DFT results

compound & system & functional & remark & log10 uptake-rate ratio, Ru(0001) vs. H-terminated Si$_3$N$_4$, at 150 °C & log10 uptake-rate ratio, Ru(0001) vs. H-terminated Si$_3$N$_4$, at 250 °C & log10 uptake-rate ratio, Ru(0001) vs. H-terminated Si$_3$N$_4$, at 350 °C \\
\hline
bare Ru(0001) versus β-Si3N4(0001) with 6.0 Si-H and 6.0 NH per nm² & initial uptake of bis(cyclopentadienyl)ruthenium with no inhibitor, precursor at 10 Pa & transition-state theory on r2SCAN+rVV10 (no better than guessing on published processes) & this method missed its lab check on sticking probabilities; first steps on ideal surfaces, not a film's selectivity; this approach missed its lab check on selectivity; uptake on H-terminated Si3N4 may be too low; uptake on Ru(0001) may be too high & 28.4 & 23.7 & 20.6 \\